Computed values

bixbyite In2O3 (Ia-3), Pt on In's site, charge +1, on the In site with 6 O at 2.18 Å, atom: O with 1 Pt at 2.04 Å and 3 In at 2.20 to 2.26 Å, 2.0 Å from the defect | PBEsol ΔSCF on r2SCAN geometries (remark: such values missed their lab check) | E$_{B}$(O 1s) − E$_{B}$(O 1s, perfect crystal): 0.79 eV
SiO$_{2}$ (amorphous) on Ga$_{2}$O$_{3}$(010) (β phase), O atom (bonded to 2 Si at 1.60 Å with an angle of 128°; 6.1 Å into the amorphous SiO2 from the interface) in a stack | HSE06 ΔSCF (remark: atoms' shifts narrowly missed their lab check; one small model of the interface; includes this model's interface dipole) | O 1s BE shift vs. the mean BE inside β-Ga$_{2}$O$_{3}$: 1.19 eV
amorphous In-Ga-Zn-O (In:Ga:Zn = 2:1:1), O atom (of a hydroxyl; neighbours Zn at 1.99 Å (which has 4 O), In at 2.23 Å (6 O), In at 2.35 Å (7 O); H at 0.969 Å; 0.97 Å from the defect) at interstitial H (charge -1; as a hydroxyl; nearest metals Zn at 2.3 Å, In at 2.6 Å, In at 2.7 Å, In at 3.0 Å and In at 3.0 Å) | LAK ΔSCF on r2SCAN geometries (remark: a learned potential made the glass; it may ionize in a larger cell; metals trap two of the electrons, and in HSE06 such forms are almost never as stable as charge +1; without the cell's charged background, about 0.2 eV higher per unit of positive charge) | oxygen 1s core-level binding energy minus its mean value in the film without defects: 1.88 eV
bare Ir(111) surface, O atom (bonded to H and C, and to Ir of the surface) of intact adsorbed EtOH, coverage 0.98 per nm² | RPBE ΔSCF on r2SCAN+rVV10 geometries (remark: not checked against measurements) | core-level O 1s binding-energy shift (relative to O bonded to H and C in gaseous EtOH, after adding the adsorbate-free surface's work function): -0.72 eV
Ga-Zn-O in the amorphous phase (Ga:Zn at. ratio 1:2), O atom (neighbours Ga at 1.86 Å (which has 4 O), Ga at 1.88 Å (4 O), Zn at 2.11 Å (4 O); 2.46 Å from the defect) at interstitial H (charge -1; as H on metal; nearest metals Zn at 1.6 Å, Zn at 1.8 Å, Ga at 2.8 Å, Ga at 2.9 Å and Ga at 3.1 Å) | HSE06 ΔSCF on r2SCAN geometries (remark: not checked against measurements; a learned potential made the glass; usually not the lowest form at this charge; without the cell's charged background, about 0.2 eV higher per unit of positive charge) | oxygen 1s core-level binding energy minus its mean value in the film without defects: -0.11 eV
a-Al$_{2}$O$_{3}$ between two TiN(001) contacts (5.2 extra O/nm²), O atom (bonded to 2 Al at 1.80 to 1.82 Å and 1 Ti at 1.91 Å; 2.5 Å from the defect's centre; 1.8 Å into the amorphous Al2O3 from the electrode's outer plane) at an O vacancy (1.9 Å into the amorphous Al2O3 from the electrode's outer plane) in a stack | LAK ΔSCF on r2SCAN geometries (remark: atoms' shifts narrowly missed their lab check; one small model of the interface; the stack has a lower, rebuilt form; the shift's zero is unsure by a few tenths of an eV) | O 1s XPS peak shift toward higher binding energy relative to the mean line of defect-free a-Al$_{2}$O$_{3}$ at 3–5.5 Å from the metal: -0.19 eV
a-InGaZnO$_{4}$ at a low density of 5.24 g/cm³, O atom (neighbours Ga at 1.85 Å (which has 4 O), Ga at 1.93 Å (5 O), Zn at 2.12 Å (4 O), In at 2.25 Å (6 O); 3.6 Å from the defect) at an O vacancy (charge 0; the missing O was bonded to 2 In and 1 Ga; nearest metals In at 1.7 Å, In at 1.8 Å, Ga at 2.2 Å, Ga at 2.9 Å and In at 3.4 Å) | HSE06 ΔSCF on r2SCAN geometries (remark: not checked against measurements; a learned potential made the glass) | oxygen 1s core-level binding energy minus its mean value in the film without defects: -0.04 eV
bare W(110) surface, O atom (bonded to C, and to 2 W of the surface) of intact adsorbed HCOOH, coverage 0.88 per nm² | PBEsol ΔSCF on r2SCAN+rVV10 geometries (remark: not checked against measurements) | O 1s XPS chemical shift referenced to O bonded to C in the free HCOOH molecule after addition of the adsorbate-free surface's work function: -2.21 eV
SiO2 on the polar faces of GaN, O atom (bonded to 2 Si at 1.63 to 1.65 Å with an angle of 140°; 3.2 Å from the defect's centre; 2.3 Å into the amorphous SiO2 from the interface at the Ga face (0001) of GaN) at an O vacancy (charge 0; 4.4 Å into the amorphous SiO2 from the interface at the Ga face (0001) of GaN) in a stack | r2SCAN ΔSCF on HSE06 geometries (remark: atoms' shifts narrowly missed their lab check; one small model of the interface) | E$_{B}$ − ⟨E$_{B}$⟩ for O 1s (average taken inside the amorphous SiO$_{2}$ without the defect): -0.43 eV
amorphous In-Ga-Zn oxide (In:Ga:Zn = 1:3:6), O atom (neighbours Ga at 1.82 Å (which has 4 O), Zn at 1.97 Å (5 O), In at 2.03 Å (6 O)), defect-free, quenched sample 4 | HSE06 ΔSCF on r2SCAN geometries (remark: not checked against measurements; a learned potential made the glass) | oxygen 1s core-level binding energy minus its mean value in the film without defects: -0.24 eV
hydroxylated monoclinic ZrO2(-111), with 4.5 bridging OH per nm², O atom (bonded to Ru, and to Zr of the surface; one of 2 alike) of intact adsorbed RuO4, coverage 0.75 per nm² | r2SCAN ΔSCF on r2SCAN+rVV10 geometries (remark: not checked against measurements; a bond of the surface opens; less sure, as electrons probably drifted into a level that the hole pulls down) | O 1s binding energy shift relative to O bonded to Ru in gas-phase RuO$_{4}$: -4.01 eV | O 1s final-state shift (screening part only) vs. Ru-bonded O in RuO$_{4}$(g): -2.17 eV
α-cristobalite SiO$_{2}$(101) with 4.9 Q³ silanols/nm², O atom (in Cl3HfMgO; bonded to Hf and Mg) of the adsorbed product of the step Mg-O-H* + HfCl4 → Mg-O-HfCl3* + HCl (earlier: MgCp2 binds at O-H and loses Cp as CpH, then H2O replaces the grafted group's Cp with OH, releasing CpH), coverage 0.61 per nm² | r2SCAN ΔSCF on r2SCAN+rVV10 geometries (remark: not checked against measurements; the product may have lower forms) | oxygen 1s core-electron binding energy shift (ΔCEBE) from O bonded to 2 H in gaseous H$_{2}$O: -3.96 eV | initial-state component of the O 1s binding energy shift with respect to O coordinated by 2 H atoms in gaseous H$_{2}$O: -0.55 eV | final-state contribution to the O 1s core-level shift relative to O bonded to 2 H in gas-phase H$_{2}$O: -3.41 eV